RPBE//rev-vdW-DF2 gives CNH(a) → CN(a) + H(a) on the Mo(110) facet (remark: not checked against measurements) a reaction energy (each species adsorbed separately) of -0.72 eV. RPBE//rev-vdW-DF2 predicts that cyclo[CH2CH2CH2CHCHCH]* → chd* + H* on Ir(111) (chd: 1,3-cyclohexadiene) (remark: not checked against measurements) has a reaction energy (each species adsorbed separately) of -0.10 eV. optB88-vdW//rev-vdW-DF2 gives H loss from cyclo[C(C)CHCHCHCH]* to the surface, giving cyclo[C(C)CCHCHCH]* + H*, on Rh(211) (remark: not checked against measurements) a reaction energy (each species adsorbed separately) of 0.41 eV. HSE06-D3(BJ)//r2SCAN+rVV10 predicts that the reaction O-H* + MoCl5 → O-MoCl4* + HCl at a full inhibitor layer of bis(dimethylamino)dimethylsilane (bound by SiMe2(NMe2)2 + H* → SiC4H12N* + C2H7N; 2.0 per nm²) on amorphous TiO2 film surface with an areal OH density of 4.1/nm² (surface cell area 1.46 nm²) (remark: not checked against measurements; one patch of a glass that a learned potential made) has a reaction energy (from the separated reactants to the adsorbed products) of -1.22 eV and a reaction energy (from the separated reactants to the separated products) of -0.87 eV. r2SCAN+rVV10 gives the reaction H* + H* → H2(g) (recombinative desorption) at the two atoms of one dimer (Si-H and Si-H) on otherwise clean Si(001)-2×1 at ε∥ = −3.0% (2.22 nm² supercell) (remark: not checked against measurements) a reaction energy (to the separated products) of 2.02 eV, a reaction energy (to the adsorbed products, before desorption) of 1.95 eV and a desorption energy of the gaseous product of 0.07 eV. r2SCAN+rVV10 predicts that the reaction Mo(NtBu)2(NMe2)2 → Mo(NtBu)2(NMe2)* + NMe2* (Mo(NtBu)2(NMe2)2 = bis(tert-butylimido)bis(dimethylamido)molybdenum) at a full inhibitor layer of pyridine (bound by pyridine → C5H4N* + ½ H2; 4.5 per nm²), less one molecule per cell, on bare TiN(100) (1.78 nm² cell) (remark: not checked against measurements; a product has no bond to the surface, and might desorb) has a reaction energy (from the separated reactants to the adsorbed products) of 0.32 eV. rev-vdW-DF2 gives H loss from cyclo[C(CH2CH3)CH2CH2CH2CH]* to the surface, giving cyclo[C(CH2CH3)CH2CH2CHCH]* + H*, on Ru(10-15) (remark: not checked against measurements) a reaction energy (each species adsorbed separately) of -0.43 eV. rev-vdW-DF2 gives the reaction C6H6* → cyclo[CCHCHCHCHCH]* + H* on Si-terminated tetragonal WSi2(112) (remark: not checked against measurements) a reaction energy (each species adsorbed separately) of -0.30 eV.